Computed values

optB86b-vdW on r2SCAN geometries gives Li diffusion via vacancies in TiSi$_2$ (Fddd) (occupying the Si lattice site, associated with a missing Si atom, lattice constants in the order c > b > a) (remark: not checked against measurements) a solute–vacancy binding enthalpy at 0 K (positive when the pair is bound) of 0.43 eV.
PBEsol on r2SCAN geometries predicts that Sn diffusion via vacancies in ZrN (Fm$\bar{3}$m) (on the N sublattice, in a pair with one N vacancy) (remark: not checked against measurements) has a solute–vacancy binding enthalpy at 0 K (positive when the pair is bound) of 0.19 eV.
r2SCAN gives Al diffusion via vacancies in TiN (Fm$\bar{3}$m) (on the Ti sublattice, in a pair with one Ti vacancy) (remark: not checked against measurements) a solute–vacancy binding enthalpy at 0 K (positive when the pair is bound) of 0.13 eV.
r2SCAN predicts that W diffusion via vacancies in TiB$_2$ (P6/mmm) (on the Ti sublattice, in a pair with one Ti vacancy) (remark: not checked against measurements; may not be converged with the cell's size) has a solute–vacancy binding enthalpy at 0 K (positive when the pair is bound) of 0.57 eV.
PBEsol on r2SCAN geometries predicts that Au diffusion via vacancies in TaC (Fm$\bar{3}$m) (on the C sublattice, in a pair with one C vacancy) (remark: not checked against measurements) has a solute–vacancy binding enthalpy at 0 K (positive when the pair is bound) of 0.12 eV.
optB86b-vdW on r2SCAN geometries predicts that Cu diffusion via vacancies in V$_2$AlC (P6$_3$/mmc) (on the Al sublattice, in a pair with one Al vacancy) (remark: not checked against measurements) has a solute–vacancy binding enthalpy at 0 K (positive when the pair is bound) of -0.10 eV.
PBEsol on r2SCAN geometries predicts that Ag diffusion via vacancies in NiSi (Pnma) (Ni sublattice, paired with V_Ni, lattice parameters b < a < c) (remark: not checked against measurements) has a solute–vacancy binding enthalpy at 0 K (positive when the pair is bound) of 0.24 eV.
optB86b-vdW on r2SCAN geometries predicts that Ru diffusion via vacancies in TiTaN$_2$ (I4$_1$/amd) (ordered alloy, substitutional on the N site, paired with a N vacancy) (remark: not checked against measurements) has a solute–vacancy binding enthalpy at 0 K (positive when the pair is bound) of 0.69 eV.